Within MACE-MPA-0 (machine-learned potential), La₂Rh₆BC in Fm3̄m, cubic is found to have a G_VRH of 54.65 GPa, an E_VRH of 147.5 GPa, a C11 of 249.9 GPa, a C12 of 119.2 GPa, a C44 of 48.49 GPa and a polycrystalline Poisson's ratio ν (Hill average) of 0.349.
Within PBEsol, Li₂PbF₆ in P3̄1m, trigonal is found to have a G_VRH of 32.38 GPa, an E_VRH of 81.53 GPa, a C11 of 90.26 GPa, a C12 of 30.95 GPa and a C13 of 42.27 GPa.
Sc₃As₂S in P3̄m1, trigonal was studied in MACE-MPA-0 (machine-learned potential), where its G_VRH equals 60.22 GPa, its E_VRH equals 145.8 GPa, its C11 equals 159.4 GPa, its C12 equals 42.31 GPa, its C13 equals 52.49 GPa and its C33 equals 143.4 GPa.
Within PET-OMAD-S (machine-learned potential), CaAu2Al in R-3m is found to have a G_VRH of 25.20 GPa, an E_VRH of 66.03 GPa, a C11 of 132.4 GPa, a C12 of 63.72 GPa, a C13 of 38.97 GPa and a C33 of 51.56 GPa.
In₂SSe₂ in I4₁md, tetragonal was studied in PET-OMat-S (machine-learned potential), where its G_VRH equals 13.07 GPa, its E_VRH equals 31.89 GPa, its C11 equals 45.62 GPa, its C12 equals 6.21 GPa, its C13 equals 9.16 GPa and its C33 equals 31.99 GPa.
Within MACE-MPA-0 (machine-learned potential), CaLaRu₂Sn₂ in P4mm, tetragonal is found to have a G_VRH of 29.06 GPa, an E_VRH of 74.90 GPa, a C11 of 106.2 GPa, a C12 of 48.62 GPa, a C13 of 36.39 GPa and a C33 of 83.19 GPa.
Within PET-MAD-S 1.6 (machine-learned potential), HgTlInSnBr4 in Cm is found to have a G_VRH of 8.00 GPa, an E_VRH of 20.62 GPa, a polycrystalline Poisson's ratio ν (Hill average) of 0.288, a longitudinal sound velocity vl (polycrystalline) of 2.124 km/s, a vt (polycrystal) of 1.158 km/s and a Debye characteristic temperature from elastic data of 119.5 K.
LuZr3 in Pmm2 was studied in MACE-MPA-0 (machine-learned potential), where its G_VRH equals 40.15 GPa, its E_VRH equals 103.3 GPa, its polycrystalline Poisson's ratio ν (Hill average) equals 0.287, its longitudinal sound velocity vl (polycrystalline) equals 4.193 km/s, its vt (polycrystal) equals 2.292 km/s and its Debye characteristic temperature from elastic data equals 262.5 K.
Mg₃CuAl₃Ge₂ in P6̄2m, hexagonal was studied in PET-MAD-S 1.6 (machine-learned potential), where its G_VRH equals 34.64 GPa, its E_VRH equals 88.93 GPa, its C11 equals 113.3 GPa, its C12 equals 50.37 GPa, its C13 equals 39.72 GPa and its C33 equals 130.0 GPa.
Cs₂Au₂ZrS₃Se in P1, triclinic was studied in PBEsol, where its G_VRH equals 17.52 GPa, its E_VRH equals 44.19 GPa, its polycrystalline Poisson's ratio ν (Hill average) equals 0.261, its longitudinal sound velocity vl (polycrystalline) equals 2.973 km/s and its vt (polycrystal) equals 1.690 km/s.
Within PET-OMAD-S (machine-learned potential), BeZnSn₂As₄ in I4̄2m, tetragonal is found to have a G_VRH of 32.66 GPa, an E_VRH of 83.09 GPa, a C11 of 92.07 GPa, a C12 of 45.22 GPa, a C13 of 46.61 GPa and a C33 of 85.90 GPa.
IrZnIn₂ in P6₃/mmc, hexagonal was studied in PET-OMAD-S (machine-learned potential), where its G_VRH equals 41.73 GPa, its E_VRH equals 112.5 GPa, its C11 equals 190.9 GPa, its C12 equals 117.2 GPa, its C13 equals 72.50 GPa and its C33 equals 210.2 GPa.
Within PET-OMAD-S (machine-learned potential), RhAsS in P2₁3, cubic is found to have a G_VRH of 84.13 GPa, an E_VRH of 212.6 GPa, a C11 of 299.9 GPa, a C12 of 74.95 GPa, a C44 of 69.19 GPa and a polycrystalline Poisson's ratio ν (Hill average) of 0.264.
Within PBEsol, BaSrMgMoO₆ in F4̄3m, cubic is found to have a G_VRH of 83.02 GPa, an E_VRH of 207.2 GPa, a frequency of the highest optical mode at Γ in the computed cell of 802.4 cm-1, a polycrystalline Poisson's ratio ν (Hill average) of 0.248, a longitudinal sound velocity vl (polycrystalline) of 6.535 km/s and a vt (polycrystal) of 3.784 km/s.
ordered Ba₀.₂₅Sr₀.₇₅S in Cmmm, orthorhombic was studied in PET-OMAD-S+D3(BJ) (machine-learned potential), where its G_VRH equals 31.27 GPa, its E_VRH equals 78.86 GPa, its polycrystalline Poisson's ratio ν (Hill average) equals 0.261, its longitudinal sound velocity vl (polycrystalline) equals 4.874 km/s, its vt (polycrystal) equals 2.771 km/s and its Debye characteristic temperature from elastic data equals 305.9 K.
Ag₂SrSnCl₆ in R3, rhombohedral was studied in PET-MAD-S 1.6 (machine-learned potential), where its G_VRH equals 5.42 GPa, its E_VRH equals 15.33 GPa, its C11 equals 40.03 GPa, its C12 equals 30.17 GPa, its C13 equals 26.27 GPa and its C33 equals 30.81 GPa.